First-principles data

With GGA-PBEsol, we obtain for the (010) surface of Co2PtNi3 [Amm2] (7.7 Å film) a magnetic moment of 1.00 μB/atom.
With GGA-PBEsol, we obtain for orthorhombic Ba3PbV2O8 [No. 38] a magnetic moment of 0.11 μB/atom.
With GGA-PBEsol, we obtain for hexagonal NpCl3 (0001) [No. 176] (8.4 Å thick) a magnetic moment of 1.00 μB/atom.
Calculations on a (100)-cut slab of Co2Pd2Ni5 (film thickness ~10 Å, plane indexed on the ordered lattice) with HSE yield a magnetic moment of 1.06 μB/atom.
Calculations on tetragonal Co3Pt (100) [No. 139] (3.6 Å thick) with HSE (remark: doubtful: the cells may be in different spin or electronic states, so their differences needn't come from the stated change) yield a magnetic moment of 1.64 μB/atom.
Calculations on tetragonal Fe4PtPd2Ni3 (110) [No. 99] (7.4 Å thick) with HSE yield a magnetic moment of 1.61 μB/atom.
With optPBE-vdW, we obtain for monoclinic Hf2CoNi6 (001) [No. 12] (5.9 Å thick) a magnetic moment of 0.17 μB/atom.
Calculations on LaNbMnGe2 [I-4m2] with BEEF-vdW yield a magnetic moment of 0.42 μB/atom.
With PBEsol+SOC, we obtain for orthorhombic MnAl2 [No. 70] a magnetic moment of 0.33 μB/atom.
With HSE06+D3(BJ), we obtain for an ultrathin sheet of orthorhombic VSe5 [No. 63] (1L) a magnetic moment of 0.17 μB/atom.
With DFT-LDA, we obtain for the (100) surface of UPd2Ge2 [I4/mmm] (6.1 Å film) (remark: not the ground state) a magnetic moment of 0.55 μB/atom.
With GGA-PBEsol, we obtain for rhombohedral V5Co8 [No. 166] a magnetic moment of 0.16 μB/atom.
Calculations on monoclinic AgMnBr3 (010) [No. 12] (12.2 Å thick) with r2SCAN+rVV10 yield a magnetic moment of 1.00 μB/atom.
With GGA-PBEsol, we obtain for a (001)-cut slab of Ti5MoMn6 (~12 Å thick ({110} of the parent cubic lattice)) a magnetic moment of 0.30 μB/atom.
Calculations on tetragonal K2CuO2 (110) [No. 139] (10.9 Å thick) with r²SCAN yield a magnetic moment of 0.20 μB/atom.
Calculations on monoclinic FePdPt3 [No. 8] with GGA-PBEsol yield a magnetic moment of 0.79 μB/atom.
With GGA-PBEsol, we obtain for hexagonal RuCoNi2 (11-20) [No. 187] (7.6 Å thick) a magnetic moment of 0.76 μB/atom.
With HSE, we obtain for the (001) surface of CrCu8 [I4/mmm] (3.6 Å film) a magnetic moment of 0.51 μB/atom.
With HSE, we obtain for a (001)-cut slab of Zr3As2 (t ≈ 10 Å, outermost Zr atoms replaced with Ti) a magnetic moment of 0.18 μB/atom.
Calculations on the (10-11) surface of FeNi6 [R-3] (12.3 Å film) with HSE yield a magnetic moment of 1.23 μB/atom.
With HSE, we obtain for hexagonal W2Fe3P (10-10) [No. 194] (4.1 Å thick) a magnetic moment of 1.41 μB/atom.
Calculations on tetragonal ZrNbMn2 (110) [No. 123] (8.7 Å thick) with optPBE-vdW yield a magnetic moment of 0.43 μB/atom.
Calculations on VAlO3 [P21/m] with DFT-LDA (remark: not the ground state) yield a magnetic moment of 0.40 μB/atom.
With r2SCAN0, we obtain for rhombohedral Ca6CoNiMn2O12 [No. 155] (remark: not the ground state) a magnetic moment of 0.50 μB/atom.